Crystal & System & Functional & Remark & Segregation energy E(adatom-bearing top-layer site) − E(atomic layer 5) [eV] & Segregation energy E(threefold top-layer site) − E(atomic layer 5) [eV] & Third-atomic-layer segregation energy referenced to the fifth atomic layer (negative if exothermic) [eV] \\
\hline
clean AlN(000-1)-2×2 with Al adatoms & neutral P atom on N's site, 1.00 nm² cell & r²SCAN+rVV10 & this method missed its lab check & -2.66 & -1.91 & -1.57 \\